DFT results

bare InP(110), surface In atom (bonded to 3 P, and to O of the adsorbate; 0.2 Å below the adsorbate-free surface's top heavy atom) beside the adsorbed product of the step MeOH → OMe* + H* (MeOH dissociates at a bond to H), coverage 0.68 per nm² by PBEsol ΔSCF on r2SCAN+rVV10 geometries (remark: its lab check passed, but had no case like this; the product may have lower forms) -> XPS chemical shift of In 3d5/2 from the substrate component -0.29 eV
uncovered (111) face of In₂O₃ in its bixbyite form, surface In atom (bonded to 5 O, and to O of the adsorbate; 1.2 Å below the adsorbate-free surface's top heavy atom; one of 2 alike) beside intact adsorbed hexafluoroacetylacetone (enol), at a coverage of 0.56/nm² by PBEsol ΔSCF on r2SCAN+rVV10 geometries (remark: its lab check passed, but had no case like this) -> XPS chemical shift of In 3d5/2 from the substrate component 0.12 eV